Calculated properties

| Formula | Space group | System | Method | Result |
|---|---|---|---|---|
| Pt4SiGe3 | Pm | - | revTPSS | electronic density of states near the Fermi level (within about 0.2 eV) 0.248 states/eV per atom |
| AlGa2P3 | Cm | +2% isotropic strain within the (010) plane | PBEsol+D3(BJ) | calculated band gap 1.20 eV |
| CaAu4Ag2 | I4/mmm | - | r2SCAN | electronic density of states near the Fermi level (within about 0.2 eV) 0.306 states/eV per atom |
| red lead | Pbam | +0.5% uniaxial strain parallel to [100] | HSEsol+SOC | calculated direct gap Eg,dir 2.545 eV; hole effective mass mh* harmonically averaged over directions 0.687 m0 |